{"formula": "TlCdInI5Br", "sg": "P1", "xc": "optB88-vdW", "mixing enthalpy with respect to P312 TlCdInBr6 and P312 TlCdInI6 [meV per atom]": -1.048}